Formula	Theory	Remark	Base-10 logarithm of the compensating charge per cubic centimeter
WS2 grown in a hydrogen ambient (10^−3.5 bar, 600 °C, anion share 0.3) with Ta at a doping level of 10^20.5 cm⁻³ and given a post-growth anneal at 425 °C	our DFT code (r²SCAN)	hydrogen from H2 or its compound with the anion, whichever gives it the lower chemical potential; an upper limit	12
Al-doped 4H-SiC (N_Al = 10^17.55 cm⁻³, T_growth = 1500 °C, anion share = 0.8)	HSE06 defect energies in mass action	an upper limit	12
ZnTe doped to 10^18 cm⁻³ with arsenic and grown at 600 °C with the anion chemical potential a fraction 0.2 of the way from the anion-poor to the anion-rich limit	VASP (PBEsol)	an upper limit	12
Cu2O doped to 10^18.5 cm⁻³ with nitrogen and grown at 1100 °C with the anion chemical potential a fraction 1 of the way from the anion-poor to the anion-rich limit	our DFT code (r²SCAN)	-	17.31
AlSb with 45% AlAs, doped with 10^17.4 cm⁻³ Be, grown at 900 °C with anion share 0.25	HSE (33% exact exchange) defect energies in mass action	an upper limit	12
GaAs grown in a hydrogen ambient (10^−1 bar, 600 °C, anion share 0.5) with Zn at a doping level of 10^16.6 cm⁻³ and given a post-growth anneal at 450 °C	HSE (33% exact exchange) defect energies with PBEsol corrections in mass action	an upper limit	12
B-doped diamond (C) with a dopant concentration of 10^19.4 cm⁻³, annealed at 575 °C after growth at 1700 °C and a hydrogen pressure of 10^−3 bar	HSE (25% exact exchange, 33% in cubic BN) defect energies in mass action	hydrogen from H2 or its compound with the anion, whichever gives it the lower chemical potential; an upper limit	12
MoS2 doped to 10^20.67 cm⁻³ with niobium and grown at 1100 °C with the anion chemical potential a fraction 0.95 of the way from the anion-poor to the anion-rich limit	VASP (PBEsol)	an upper limit	12
SnSe doped to 10^18.3 cm⁻³ with sodium and grown at 300 °C with the anion chemical potential a fraction 1 of the way from the anion-poor to the anion-rich limit	our DFT code (r²SCAN)	an upper limit	12
BAs grown in a hydrogen ambient (10^−3 bar, 900 °C, anion share 0.25) with Be at a doping level of 10^18.5 cm⁻³ and given a post-growth anneal at 575 °C	our DFT code (r²SCAN)	an upper limit	12
Ge:Ga (N_Ga = 10^18.9 cm⁻³, T_growth = 900 °C)	our DFT code (r²SCAN)	an upper limit	12
900 °C-grown Si_(1−x)Ge_x:B (x = 5%, B concentration 10^20.41 cm⁻³)	our DFT code (r²SCAN)	an upper limit	12
GaAs–50% GaSb solid solution with 10^17.5 cm⁻³ Zn doping, grown at 550 °C (anion share 0.3)	VASP (PBEsol with hybrid band edges)	an upper limit	12
WSe2, doped with 10^19.3 cm⁻³ Nb, grown at 1100 °C with anion share 0.75	our DFT code (r²SCAN)	an upper limit	12
BP doped to 10^19 cm⁻³ with beryllium and grown at 1100 °C with the anion chemical potential a fraction 0.5 of the way from the anion-poor to the anion-rich limit	our DFT code (r²SCAN)	an upper limit	12
SnS doped to 10^17 cm⁻³ with silver and grown at 300 °C with the anion chemical potential a fraction 1 of the way from the anion-poor to the anion-rich limit	VASP (PBEsol with hybrid band edges)	an upper limit	12